| Compound | Symmetry | Method | Result |
|---|---|---|---|
| Sr₂Mg₃Pt₂ | #12 | r2SCAN meta-GGA | shortest Mg–Pt bond length 2.74 Å; shortest Sr–Pt bond length 3.19 Å |
| MgAu₂Zn₄ | #166 | r2SCAN meta-GGA | shortest Au–Zn bond length 2.56 Å; shortest Mg–Zn bond length 2.73 Å |
| La₈In₂Bi | #12 | r2SCAN meta-GGA | shortest La–In bond length 3.27 Å; La–La nearest-neighbor distance 3.34 Å; shortest La–Bi bond length 3.44 Å |
| TaRhAu2 | I-4m2 | r2SCAN meta-GGA | shortest Rh–Au bond length 2.82 Å; shortest Ta–Au bond length 2.82 Å |
| Co₂NiAl₄ | #166 | r2SCAN meta-GGA | shortest Co–Al bond length 2.37 Å; shortest Ni–Al bond length 2.50 Å |
| Rb₅PdPoO₂ | #123 | r2SCAN+rVV10 | shortest Pd–O bond length 1.93 Å; shortest Rb–O bond length 2.80 Å; shortest Rb–Po bond length 3.83 Å |
| CrMnFeGa | #216 | r2SCAN meta-GGA | shortest Cr–Ga bond length 2.55 Å; shortest Cr–Mn bond length 2.55 Å; shortest Mn–Fe bond length 2.55 Å |
| CoNiZnAl | #216 | r2SCAN meta-GGA | shortest Co–Al bond length 2.47 Å; shortest Co–Zn bond length 2.47 Å; shortest Ni–Zn bond length 2.47 Å |
| C₁₇H₁₃NO | #2 | r2SCAN+rVV10 | shortest C–H bond length 1.08 Å; shortest C–O bond length 1.22 Å; shortest C–N bond length 1.32 Å; C–C nearest-neighbor distance 1.37 Å |
| AgSn(SO4)2 | R-3 | r2SCAN meta-GGA | shortest S–O bond length 1.45 Å; shortest Sn–O bond length 2.25 Å; shortest Ag–O bond length 2.86 Å |
| FeAlGe | #129 | r2SCAN meta-GGA | shortest Fe–Ge bond length 2.47 Å; shortest Fe–Al bond length 2.52 Å |
| Ti6IrHg | Pm-3 | r2SCAN meta-GGA | Ti–Ti nearest-neighbor distance 2.42 Å; shortest Ti–Ir bond length 2.82 Å; shortest Ti–Hg bond length 2.87 Å |
| K2LiBP2O8 | P21/c | r2SCAN meta-GGA | shortest B–O bond length 1.46 Å; shortest P–O bond length 1.50 Å; shortest Li–O bond length 1.91 Å; shortest K–O bond length 2.57 Å |
| VCrC | #18 | r2SCAN meta-GGA | shortest Cr–C bond length 1.95 Å; shortest V–C bond length 1.99 Å |
| La4AuTe2Se | P2/m | r2SCAN+rVV10 | shortest La–Au bond length 3.03 Å; shortest La–Se bond length 3.07 Å; shortest La–Te bond length 3.23 Å |
| brannerite-type magnesium metavanadate | - | r2SCAN+rVV10 | shortest V–O bond length 1.62 Å; shortest Mg–O bond length 2.03 Å |